crystal & symmetry & theory & V/N [Å³ per atom] \\
\hline
Ca3Fe2O5Br2 & I4/mmm, #139 & r²SCAN+U & 16.1 \\
SrPt2Cd & Cmcm, #63 & DFT-PBE & 22.4 \\